Computed values

crystal & symmetry & system & method & remark & result \\
\hline
LiNbCl6 & R-3 & Cl vacancy & r2SCAN+rVV10 with HSE06 band edges & further charges may be stable; The perfect crystal gains by a distortion that a defect or a carrier set off in another calculation, so it is probably unstable at 0 K, and these numbers are for the undistorted form & (+1/0) donor level above the valence band 2.31 eV; donor ionization energy (+1/0) 0.82 eV \\
beta-Ca$_2$SiO$_4$ & P2$_1$/c, No. 14 & self-trapped electron & r2SCAN & - & polaron binding energy 0.65 eV; energy level below the conduction band minimum 2.89 eV; strain energy of the distorted lattice 2.24 eV; hopping barrier 0.65 eV \\
MgNb2O6 & Pbcn & N on O's site, site 8d at 0.24 0.38 0.42 & r2SCAN with HSE06 band edges & further charges may be stable & (+3/+2) triple donor level above the valence band 1.64 eV; (+3/+2) triple donor level below the conduction band 3.56 eV; (+2/0) transition level above the valence band 1.78 eV; (+2/0) transition level below the conduction band 3.42 eV; acceptor ionization energy (0/-1) 2.10 eV; (0/-1) acceptor level below the conduction band 3.09 eV \\
cubic BaIrP & P2$_1$3, No. 198 & dilute Cu solute & r2SCAN & it replaces Ir & enthalpy of solution at saturation 0.13 eV; solute relaxation volume -0.4 Å³ per solute atom \\
orthorhombic Sc$_5$Ge$_4$ & Pnma, No. 62 & dilute P solute & r2SCAN & it replaces Ge & enthalpy of solution at saturation 0.09 eV; solute relaxation volume -0.9 Å³ per solute atom \\
monoclinic ZrO$_2$ & - & F-La pair (F$_{\mathrm{O}}$–La$_{\mathrm{Zr}}$) & r2SCAN & - & lowest energy found relative to the nearest-neighbour configuration for defects 4.91 Å apart in charge state 0 0.36 eV; lowest energy found relative to the nearest-neighbour configuration for defects 5.02 Å apart in charge state 0 0.33 eV \\
triclinic AlVO$_4$ & P$\bar{1}$, No. 2 & (010)-oriented surface, O termination above AlVO (out of Al$_2$VO$_2$), O and O, from the bulk band edges & HSE06 & - & IP 8.64 eV \\
rhombohedral Bi$_{10}$Te$_3$ & R$\bar{3}$m, No. 166 & - & r2SCAN+rVV10 & - & total DOS at the Fermi energy calculated with SOC 0.05 per eV per atom \\
Remeika phase Sr$_3$Rh$_4$Sn$_{13}$ & - & Sn and Sr on each other's sites, charge: 0 & r2SCAN & - & swap energy ΔE$_{swap}$ for two nearby atoms 1.00 eV \\
monoclinic Cu$_2$ZnSiTeS$_3$ & Cm, No. 8 & N substitutional on S (N$_{\mathrm{S}}$), Wyckoff position 2a (0.86, 0, 0.71) & r2SCAN with HSE06 band edges & further charges may be stable & number of singly occupied orbitals in the 0 charge state 1; number of singly occupied orbitals in the -1 charge state 0.00 \\
rhombohedral RbZn$_2$(BO$_3$)Cl$_2$ & R32, No. 155 & Li substitutional on Zn (Li$_{\mathrm{Zn}}$) & r2SCAN with HSE06 band edges & further charges may be stable & number of singly occupied orbitals in the 0 charge state 1; number of singly occupied orbitals in the -1 charge state 0.00 \\
orthorhombic Sr$_2$YAlTe$_5$ & Cmc2$_1$, No. 36 & Mg substitutional on Y (Mg$_{\mathrm{Y}}$), Δμ at the growth limit of lowest defect ΔH$_f$ & r2SCAN+rVV10 with HSE06 band edges & further charges may be stable & formation energy in the +1 charge state with the Fermi level at the valence band maximum 1.01 eV; formation energy in the 0 charge state with the Fermi level at the valence band maximum 0.95 eV; formation energy in the -1 charge state with the Fermi level at the valence band maximum 1.22 eV \\
LiNbO3-type LiTaO$_3$ & - & Ti substitutional on Ta (Ti$_{\mathrm{Ta}}$) & r2SCAN with HSE06 band edges & - & ZPL energy for electron capture by the 0 charge state 4.37 eV; reorganization energy for electron capture by the q = 0 defect 1.29 eV; average phonon energy for electron capture in charge state 0 56 meV; Huang–Rhys factor S (lower bound, electron capture, q = 0) 22.9; classical energy barrier to non-radiative electron capture by the defect in charge state 0 1.85 eV; peak emission energy E$_{em}$ for electron capture at charge 0 (if radiative) 3.09 eV \\
rock-salt CdS & Fm-3m & Ni on Cd's site & r2SCAN with HSE06 band edges & - & (+2/+1) double donor level above the valence band 0.26 eV; (+2/+1) double donor level below the conduction band 0.98 eV; (+1/0) donor level above the valence band 0.65 eV; donor ionization energy (+1/0) 0.59 eV \\
PtCuSn2 & P-3m1 & - & r2SCAN & - & total DOS at the Fermi energy calculated with SOC 0.34 per eV per atom \\
orthorhombic LaTaO$_4$ & Cmc2$_1$, No. 36 & - & r2SCAN & - & nearest-neighbour bond length d(Ta–O) 1.90 Å; nearest-neighbour bond length d(La–O) 2.39 Å \\